When the (10-10) surface of YbAuSb [P63mc] (8.1 Å film) is calculated with hybrid DFT (HSE06) (remark: doubtful), the E_vac − E_CBM is 4.00 eV.

When a (001)-oriented surface of perovskite VYO3 [Pnma, no. 62] (film 10.4 angstroms in thickness) is calculated with DFT (r2SCAN), the avg. NN distance r_NN is 2.013 Å, the slab thickness between the outermost nuclei is 9.505 Å and the smallest interatomic separation is 1.877 Å.

We ran MACE-MPA-0 (machine-learned potential) on Mn3Sc2Ge [P63/mmc, no. 194] (remark: without LO-TO splitting) and found that its highest-frequency Γ mode without LO–TO splitting is 224 cm-1.

When a sheet of Sn2Se3Te [Pmn21] (2 layers) is calculated with rVV10 (remark: doubtful), the work function Φ is 5.33 eV.

When Pd2CoTi3 [P4/mmm, no. 123] is calculated with HISS, the mean density of states in a window of roughly ±0.2 eV centred on E_F is 0.347 states/eV per atom, the spin polarization near the Fermi level is 52.94 % and the largest on-site spin moment is 1.610 μ_B.

We ran hybrid DFT (HSE06) on a neutral N interstitial in PdYAs [P4/nmm, no. 129] (24-atom cell, chemical potentials of the pure elements) (remark: doubtful: it includes the strain energy of another functional's geometry) and found that its E_f is 1.16 eV.

When the (100) surface of CoPtCu [I4mm] (6.7 Å film) is calculated with DFT-PBEsol, the theoretical bandgap is 0.00 eV.

When a neutral Ag vacancy in AgPd3Ca2 [P63/mmc, no. 194] (36-atom supercell) is calculated with hybrid DFT (HSE06), the mean density of states in a window of roughly ±0.4 eV centred on E_F is 0.291 states/eV per atom.

We ran DFT-PBEsol on Al2Mn4TiTa [P4/mmm, no. 123] and found that its total magnetic moment per atom is 0.62 μB per atom.

When a (110)-oriented film of Ni4Pd (roughly 8 Å in thickness, a {210} face of the cubic parent, outermost nickel substituted with platinum) is calculated with hybrid DFT (HSE06), the mean density of states in a window of roughly ±0.2 eV centred on E_F is 0.266 states/eV per atom, the spin polarization near the Fermi level is -4.97 % and the largest on-site spin moment is 1.369 μ_B.

We ran r²SCAN+rVV10 on Lu on the Nb site in Nb2SrBa3O9 [P-3m1, no. 164] (sublattice concentration 1/4) and found that its net magnetic moment of the simulation cell (spin only) is 2 μ_B and its largest on-site spin moment is 0.600 μ_B.

When the (010) surface of In2Te [Cmcm] (19.4 Å film) is calculated with hybrid DFT (HSE06) (remark: doubtful: it includes the strain energy of another functional's geometry), the specific surface energy is 0.28 J/m^2.

When Bi on the Mn site in Mn2LaSiN [Cmcm, no. 63] (sublattice concentration 1/12) is calculated with DFT-PBEsol (remark: not the ground state; doubtful), the ΔE_sub is 2.03 eV.

When AlWTa2 [P4/mmm, no. 123] is calculated with DFT (r2SCAN), the C33 is 342.3 GPa, the C44 is 116.6 GPa, the ν_VRH is 0.298, the polycrystalline longitudinal elastic wave velocity v_l is 4.888 km s⁻¹, the transverse acoustic velocity v_T in polycrystalline form is 2.622 km s⁻¹ and the Debye temperature derived from elastic moduli is 340.5 K.

We ran DFT (r2SCAN) on MgSnPb2TeS3 [P-1, no. 2] and found that its formation energy is -0.70 eV per atom.

We ran hybrid DFT (HSE06) on ordered Sn0.25Ge0.75O2 [C2/m, no. 12] and found that its unit cell dimension a is 8.942 Å, its unit-cell edge length b is 5.904 Å and its c is 4.509 Å.

When MoSeTe [P63mc, no. 186] is calculated with sX-LDA, the theoretical smallest valence-to-conduction band gap at the same k-point is 1.414 eV.

When neutral interstitial Ba in Mg4BaGe3 [P4/mmm, no. 123] (32-atom supercell) is calculated with DFT (r2SCAN), the mean density of states in a window of roughly ±0.4 eV centred on E_F is 0.170 states/eV per atom.

When Mo2AlSiGe2 [Amm2] is calculated with PET-MAD-S 1.6 (machine-learned potential), the mean atomic volume is 14.4 Å3/atom.

We ran DFT (r2SCAN) on a (10-10)-oriented surface of PdCoRh2Sc4 [R-3m, no. 166] (film 6.5 angstroms in thickness) and found that its specific surface energy is 1.80 J/m^2.

When PtIrSi [F-43m, no. 216] is calculated with vdW-DF (remark: doubtful: it includes the strain energy of another functional's geometry), the formation energy is -0.47 eV per atom.

We ran DFT (r2SCAN) on Ga substituting for In in MnAu5In [P4/mmm] (1 in 4) and found that its mean density of states in a window of roughly ±0.4 eV centred on E_F is 0.368 states/eV per atom, its spin polarization near the Fermi level is -17.29 %, its net magnetic moment of the simulation cell (spin only) is 18.79 μ_B and its largest on-site spin moment is 4.488 μ_B.

When a neutral Te vacancy (next to 3 In) in a sheet of InSbSeTe2 (35-atom cell) is calculated with HSEsol (remark: doubtful), the E_vac − E_CBM is 4.42 eV.

When Mn on the Mg site (next to 10 Al and 2 Mg) in Al13Mg3 [Amm2, no. 38] (sublattice concentration 1/6) is calculated with DFT (LDA), the mean density of states in a window of roughly ±0.4 eV centred on E_F is 0.395 states/eV per atom, the spin polarization near the Fermi level is -5.89 %, the net magnetic moment of the simulation cell (spin only) is 2.895 μ_B and the largest on-site spin moment is 3.246 μ_B.

We ran DFT (r2SCAN) on a neutral O interstitial in MgZnIn4O8 [R3m] (28-atom cell, from the pure elements) and found that its E_f is 1.65 eV.

We ran HISS on a (10-10)-oriented surface of GaNiTa [P-62m, no. 189] (film 5.4 angstroms in thickness) and found that its theoretical bandgap is 0.00 eV.

We ran hybrid DFT (HSE06) on neutral antisite Au on the Nb sublattice (site 3 of 6) in Au3Nb13 [Pmmm, no. 47] (32-atom supercell) and found that its mean density of states in a window of roughly ±0.4 eV centred on E_F is 0.776 states/eV per atom.

When a neutral Al vacancy (next to 3 Co) in Al3CuCo [R3m, no. 160] (35-atom cell, chemical potentials of the pure elements) is calculated with DFT-PBEsol, the E_f is 1.46 eV.

We ran TM on Sc4Mg5 [I4/mmm, no. 139] (remark: doubtful: it includes the strain energy of another functional's geometry) and found that its formation energy is -0.03 eV per atom.

When Zr3HfS3Se5 [Cm, no. 8] is calculated with r²SCAN+D3(BJ), the theoretical maximum bandgap in the neighbourhood of the Fermi energy is 0.750 eV and the theoretical energy separation between the highest filled and lowest empty states is 0.750 eV.

We ran TM on a (010)-oriented surface of SnZnPSb [Cc, no. 9] (film 12.7 angstroms in thickness) and found that its E_vac − E_CBM is 4.38 eV.

We ran DFT-PBEsol on Hf substituting for Ti (site 4 of 5) in Ti5VC2N4 [Cm] (1 in 15) and found that its ΔE_sub is 0.22 eV.